DFT results

| crystal | space group | functional | result |
|---|---|---|---|
| Sc₄HfCu | P4/mmm | r2SCAN+rVV10 | ΔEf -0.05 eV atom⁻¹ |
| In₃P₂N | Imm2 | TM | calculated band-gap energy 0.00 eV |